Calculated properties

* α-cristobalite SiO2(101) with 4.9 single Si-OH groups per nm², reaction O-VO(OiPr)2* + H → O-VO(OiPr)(OCMe2)* + H2 (hydrogen abstraction by a radical; following O-H* + VO(OiPr)3 → O-VO(OiPr)2* + iPrOH; the grafted V is bonded to one O of the surface), A = 1.63 nm² per surface cell: HSE06-D3(BJ)//r²SCAN+rVV10 (remark: not checked against measurements) activation barrier (from the adsorbed state) 0.06 eV, transition-state energy (relative to the separated reactants) 0.12 eV, reverse barrier (from the adsorbed products) 1.65 eV, overall barrier (largest rise from any state to a later one, desorption included) 0.12 eV
* hydroxylated hexagonal La2O3(0001) surface with 10.0 OH/nm², reaction O-H* + Si2Cl6 → O-Si(SiCl3)Cl2* + HCl (first ligand exchange; SiCl3 = trichlorosilyl), A = 1.20 nm² per surface cell: r²SCAN+rVV10 (remark: this method missed its lab check on barriers; a higher saddle may lie on the way; a lower path may exist; the products lie above the transition state; the saddle covers only part of the step; the saddle may be that of another motion) activation barrier (from an intermediate) 0.06 eV, transition-state energy (relative to the separated reactants) -2.59 eV